Computed values

CaAgZnF₆ (P4₂nm, no. 102) by r²SCAN -> volume 13.9 Å³/atom
BaSrCaWO₆ (P1̄, no. 2) by r²SCAN -> volume 14.4 Å³/atom